{"compound": "amorphous InGaZnO4 of low density (4.75 g/cm³)", "system": "O atom (bonded to 1 In, 1 Ga and 1 Zn; 2.98 Å from the defect) at an O vacancy holding one H (charge +1; as H on metal; the missing O was bonded to 1 In and 3 Zn; nearest metals Zn at 1.9 Å, In at 1.9 Å, Zn at 2.0 Å, Zn at 3.1 Å and Zn at 3.2 Å)", "method": "LAK on r²SCAN geometries", "remark": "such values missed their lab check; a learned potential made the glass", "¹⁷O NMR quadrupolar coupling parameter C_Q [MHz]": 4.24}
{"compound": "amorphous In-Ga-Zn-O (In:Ga:Zn = 1:2:1)", "system": "O atom (bonded to 2 Ga and 1 Zn at 1.85 to 1.90 Å), defect-free, quenched sample 4", "method": "DFT-r2SCAN", "remark": "such values missed their lab check; a learned potential made the glass", "¹⁷O NMR quadrupolar coupling parameter C_Q [MHz]": 5.57, "η (EFG)": 0.42}
{"compound": "amorphous In-Ga-Zn-O (In:Ga:Zn = 5:1:3)", "system": "O atom (bonded to 3 In and 1 Ga at 1.88 to 2.25 Å), defect-free, quenched sample 2", "method": "DFT-r2SCAN", "remark": "such values missed their lab check; a learned potential made the glass", "¹⁷O NMR quadrupolar coupling parameter C_Q [MHz]": 2.27, "η (EFG)": 0.44}
{"compound": "amorphous oxide of Ga and Zn in the atomic ratio 1:2", "system": "O atom (bonded to 1 Ga and 2 Zn; 3.70 Å from the defect) at an O vacancy (charge +2; the missing O was bonded to 4 Zn; nearest metals Zn at 2.1 Å, Zn at 2.4 Å, Zn at 2.5 Å, Zn at 2.9 Å and Ga at 3.0 Å)", "method": "DFT-r2SCAN", "remark": "such values missed their lab check; a learned potential made the glass; includes a lasting rearrangement of the glass", "¹⁷O NMR quadrupolar coupling parameter C_Q [MHz]": 6.27, "η (EFG)": 0.54}